amorphous In-Ga-Zn-O (In:Ga:Zn = 2:1:3), Zn atom (bonded to 4 O; 3.25 Å from the defect) at an O vacancy (charge +2; the missing O was bonded to 3 In and 1 Zn; nearest metals In at 2.2 Å, Zn at 2.4 Å, In at 2.4 Å, In at 2.5 Å and Zn at 2.8 Å) by r2SCAN (remark: not checked against measurements; a learned potential made the glass; without the cell's charged background, about 0.2 eV higher per unit of positive charge; with the core hole its sign may differ) => Zn 1s binding energy shift in the initial-state approximation, relative to the Zn mean in the pristine film 0.18 eV, initial-state Zn 1s core-level shift (CLS) from the same atom's binding energy in the pristine structure 0.31 eV
amorphous oxide of In and Zn in the atomic ratio 1:3, Zn atom (bonded to 4 O; 3.87 Å from the defect) at an O vacancy with one H 2.4 Å away (charge -1; as H on metal; the missing O was bonded to 1 In and 3 Zn; the metals nearest to the vacant site are In at 1.7 Å, Zn at 1.8 Å, Zn at 2.0 Å, Zn at 2.3 Å and In at 3.3 Å) by r2SCAN (remark: not checked against measurements; a learned potential made the glass; it may ionize in a larger cell; metals trap two of the electrons, and in HSE06 such forms are almost never as stable as charge +1; without the cell's charged background, about 0.2 eV higher per unit of positive charge; with the core hole its sign may differ) => Zn 1s binding energy shift in the initial-state approximation, relative to the Zn mean in the pristine film -0.22 eV, initial-state Zn 1s core-level shift (CLS) from the same atom's binding energy in the pristine structure -0.05 eV
amorphous Ga-Zn oxide (Ga:Zn = 1:5), Zn atom (bonded to 4 O; 3.09 Å from the defect) at an O vacancy holding one H (charge -1; as H on metal; the missing O was bonded to 1 Ga and 3 Zn; nearest metals Ga at 1.7 Å, Zn at 1.8 Å, Zn at 2.3 Å, Zn at 2.6 Å and Zn at 3.1 Å) by r2SCAN (remark: not checked against measurements; a learned potential made the glass; it may ionize in a larger cell; metals trap two of the electrons, and in HSE06 such forms are almost never as stable as charge +1; without the cell's charged background, about 0.2 eV higher per unit of positive charge; with the core hole its sign may differ) => Zn 1s binding energy shift in the initial-state approximation, relative to the Zn mean in the pristine film -0.14 eV, initial-state Zn 1s core-level shift (CLS) from the same atom's binding energy in the pristine structure -0.41 eV
amorphous oxide of In and Zn in the atomic ratio 1:5, Zn atom (bonded to 3 O; to 4 O without the defect; 3.05 Å from the defect) at interstitial H (charge -1; as a hydroxyl; nearest metals Zn at 2.4 Å, Zn at 2.4 Å, Zn at 2.4 Å, Zn at 2.6 Å and Zn at 2.7 Å) by r2SCAN (remark: not checked against measurements; a learned potential made the glass; metals trap two of the electrons, and in HSE06 such forms are almost never as stable as charge +1; includes a lasting rearrangement of the glass; without the cell's charged background, about 0.2 eV higher per unit of positive charge; with the core hole its sign may differ) => Zn 1s binding energy shift in the initial-state approximation, relative to the Zn mean in the pristine film 0.77 eV, initial-state Zn 1s core-level shift (CLS) from the same atom's binding energy in the pristine structure 0.68 eV
amorphous oxide of Ga and Zn in the atomic ratio 1:1, Zn atom (bonded to 4 O; 3.75 Å from the defect) at interstitial H (charge +1; as a hydroxyl; nearest metals Ga at 2.3 Å, Ga at 2.3 Å, Zn at 2.4 Å, Ga at 2.7 Å and Zn at 3.0 Å) by r2SCAN (remark: not checked against measurements; a learned potential made the glass; includes a lasting rearrangement of the glass; without the cell's charged background, about 0.2 eV higher per unit of positive charge; with the core hole its sign may differ) => Zn 1s binding energy shift in the initial-state approximation, relative to the Zn mean in the pristine film 0.45 eV, initial-state Zn 1s core-level shift (CLS) from the same atom's binding energy in the pristine structure 0.04 eV
amorphous oxide of Ga and Zn in the atomic ratio 2:1, Zn atom (with a share of the trapped electrons; neighbours O at 1.94, 1.96 and 2.25 Å; nearest metal Zn at 2.42 Å; 1.64 Å from the defect) at an O vacancy (charge 0; the missing O was bonded to 2 Ga and 2 Zn; nearest metals Zn at 1.6 Å, Zn at 1.6 Å, Ga at 1.9 Å, Ga at 2.5 Å and Ga at 3.5 Å) by r2SCAN (remark: not checked against measurements; a learned potential made the glass; with the core hole its sign may differ) => Zn 1s binding energy shift in the initial-state approximation, relative to the Zn mean in the pristine film 0.95 eV, initial-state Zn 1s core-level shift (CLS) from the same atom's binding energy in the pristine structure 0.38 eV
amorphous In-Ga-Zn-O (In:Ga:Zn = 3:2:1), Zn atom (bonded to 5 O; to 4 O without the defect; 3.77 Å from the defect) at interstitial H (charge -1; as a hydroxyl; nearest metals Ga at 2.3 Å, Zn at 2.6 Å, In at 2.7 Å, Ga at 2.7 Å and Ga at 3.0 Å) by r2SCAN (remark: not checked against measurements; a learned potential made the glass; it may ionize in a larger cell; metals trap two of the electrons, and in HSE06 such forms are almost never as stable as charge +1; without the cell's charged background, about 0.2 eV higher per unit of positive charge; with the core hole its sign may differ) => Zn 1s binding energy shift in the initial-state approximation, relative to the Zn mean in the pristine film -0.14 eV, initial-state Zn 1s core-level shift (CLS) from the same atom's binding energy in the pristine structure -0.36 eV
amorphous In-Ga-Zn-O (In:Ga:Zn = 1:2:1), Zn atom (bonded to 3 O; to 4 O without the defect; 1.81 Å from the defect) at an O vacancy (charge 0; the missing O was bonded to 2 Ga and 2 Zn; nearest metals Ga at 1.3 Å, Zn at 1.8 Å, Zn at 2.0 Å, Ga at 2.4 Å and Ga at 3.2 Å) by r2SCAN (remark: not checked against measurements; a learned potential made the glass; includes a lasting rearrangement of the glass; with the core hole its sign may differ) => Zn 1s binding energy shift in the initial-state approximation, relative to the Zn mean in the pristine film 0.96 eV, initial-state Zn 1s core-level shift (CLS) from the same atom's binding energy in the pristine structure 0.53 eV
amorphous oxide of In and Zn in the atomic ratio 1:1, Zn atom (bonded to 4 O; 3.64 Å from the defect) at interstitial H (charge -1; as H on metal; nearest metals In at 1.8 Å, In at 2.7 Å, Zn at 2.9 Å, In at 2.9 Å and Zn at 3.5 Å) by r2SCAN (remark: not checked against measurements; a learned potential made the glass; the structure isn't a minimum in HSE06; usually not the lowest form at this charge; without the cell's charged background, about 0.2 eV higher per unit of positive charge; with the core hole its sign may differ) => Zn 1s binding energy shift in the initial-state approximation, relative to the Zn mean in the pristine film -0.35 eV, initial-state Zn 1s core-level shift (CLS) from the same atom's binding energy in the pristine structure 0.01 eV
amorphous In-Ga-Zn oxide (In:Ga:Zn = 3:1:2), Zn atom (bonded to 4 O; 3.64 Å from the defect) at an O vacancy (charge +2; the missing O was bonded to 2 In, 1 Ga and 1 Zn; nearest metals In at 2.0 Å, Ga at 2.1 Å, In at 2.6 Å, Zn at 2.8 Å and Zn at 3.2 Å) by r2SCAN (remark: not checked against measurements; a learned potential made the glass; includes a lasting rearrangement of the glass; without the cell's charged background, about 0.2 eV higher per unit of positive charge; with the core hole its sign may differ) => Zn 1s binding energy shift in the initial-state approximation, relative to the Zn mean in the pristine film 0.19 eV, initial-state Zn 1s core-level shift (CLS) from the same atom's binding energy in the pristine structure -0.16 eV
amorphous Ga-Zn oxide (Ga:Zn = 1:2), Zn atom (neighbours O at 1.91, 1.97, 1.98 and 2.04 Å; nearest metal Zn at 2.77 Å; 3.56 Å from the defect) at interstitial H (charge +1; as a hydroxyl; nearest metals Ga at 2.5 Å, Zn at 2.6 Å, Zn at 2.7 Å, Ga at 2.8 Å and Zn at 3.0 Å) by r2SCAN (remark: not checked against measurements; a learned potential made the glass; includes a lasting rearrangement of the glass; without the cell's charged background, about 0.2 eV higher per unit of positive charge; with the core hole its sign may differ) => Zn 1s binding energy shift in the initial-state approximation, relative to the Zn mean in the pristine film -0.29 eV, initial-state Zn 1s core-level shift (CLS) from the same atom's binding energy in the pristine structure 0.41 eV
a-InGaZnO4, Zn atom (bonded to 5 O; 3.87 Å from the defect) at an O vacancy (charge +2; the missing O was bonded to 1 In, 1 Ga and 2 Zn; nearest metals Zn at 1.9 Å, Ga at 2.0 Å, Zn at 2.4 Å, In at 2.5 Å and Ga at 3.2 Å) by r2SCAN (remark: not checked against measurements; a learned potential made the glass; without the cell's charged background, about 0.2 eV higher per unit of positive charge; with the core hole its sign may differ) => Zn 1s binding energy shift in the initial-state approximation, relative to the Zn mean in the pristine film 0.00 eV, initial-state Zn 1s core-level shift (CLS) from the same atom's binding energy in the pristine structure -0.01 eV
amorphous oxide of In and Zn in the atomic ratio 1:2, Zn atom (bonded to 4 O; 3.88 Å from the defect) at an O vacancy (charge 0; the missing O was bonded to 4 Zn; nearest metals Zn at 1.4 Å, Zn at 1.6 Å, Zn at 1.7 Å, Zn at 2.3 Å and Zn at 3.1 Å) by r2SCAN (remark: not checked against measurements; a learned potential made the glass; with the core hole its sign may differ) => Zn 1s binding energy shift in the initial-state approximation, relative to the Zn mean in the pristine film 0.22 eV, initial-state Zn 1s core-level shift (CLS) from the same atom's binding energy in the pristine structure -0.01 eV
amorphous oxide of In and Zn in the atomic ratio 2:1, Zn atom (bonded to 4 O; 2.46 Å from the defect) at interstitial H (charge +1; as a hydroxyl; nearest metals Zn at 2.4 Å, Zn at 2.5 Å, Zn at 2.5 Å, In at 2.8 Å and Zn at 2.9 Å) by r2SCAN (remark: not checked against measurements; a learned potential made the glass; without the cell's charged background, about 0.2 eV higher per unit of positive charge; with the core hole its sign may differ) => Zn 1s binding energy shift in the initial-state approximation, relative to the Zn mean in the pristine film 0.30 eV, initial-state Zn 1s core-level shift (CLS) from the same atom's binding energy in the pristine structure 0.42 eV
amorphous In-Ga-Zn-O (In:Ga:Zn = 2:3:1), Zn atom (neighbours O at 1.88, 1.97, 2.05, 2.08 and 2.50 Å; nearest metal In at 2.91 Å), defect-free, quenched sample 4 by r2SCAN (remark: not checked against measurements; a learned potential made the glass) => Zn 1s binding energy shift in the initial-state approximation, relative to the Zn mean in the pristine film 0.18 eV